We ran r2SCAN+U on Ag5Cu2F12 in Cm, monoclinic and found that its nearest neighbours (Cu–F) is 1.87 Å and its nearest neighbours (Ag–F) is 2.11 Å.
We ran DFT-r2SCAN on Ba2Ga2Ge2P in C2/m, monoclinic and found that its mean Bader basin volume (Ba) is 27.5 Å³, its mean Bader basin volume (Ga) is 19.0 Å³, its mean Bader basin volume (Ge) is 27.4 Å³ and its mean Bader basin volume (P) is 31.2 Å³.
When CuAsF5 in C2/c, monoclinic is calculated with r2SCAN+rVV10, the shear modulus is 14.5 GPa, the Young's modulus is 37.2 GPa, the Poisson ratio is 0.28, the density is 4.25 g/cm³, the hydrostatic bulk modulus is 25.0 GPa and the universal anisotropy index is 4.4.
When URuB4 in Cmmm, orthorhombic is calculated with DFT-r2SCAN, the nearest neighbours (B–B) is 1.73 Å, the nearest neighbours (Ru–B) is 2.25 Å and the nearest neighbours (U–B) is 2.64 Å.
When KPrP4O12 in C2/c, monoclinic is calculated with r2SCAN shifted to the HSE06 gap, the refractive index at long wavelengths is 1.60, the electronic permittivity is 2.56, the refractive index at 589 nm is 1.61, the birefringence at long wavelengths is 0.028, the birefringence at 589 nm is 0.029 and the Abbe number is 77.
We ran DFT-r2SCAN on WPt12Zn3 in P4/mmm, tetragonal and found that its states at the Fermi level is 0.79 per eV per atom.
When Ra2PtCmO6 in Fm-3m, cubic is calculated with DFT-r2SCAN, the plasma frequency is 1.35 eV, the rms Fermi velocity is 0.96 ×10⁵ m/s, the resistivity times mean free path is 30.0 ×10⁻¹⁶ Ω m² and the spin polarisation of current is 100 %.
When Cs2KFe(CN)6 in P21/c is calculated with r2SCAN shifted to the HSE06 gap, the refractive index at long wavelengths is 1.58, the electronic permittivity is 2.49, the refractive index at 589 nm is 1.60, the birefringence at long wavelengths is 0.010, the birefringence at 589 nm is 0.011 and the Abbe number is 41.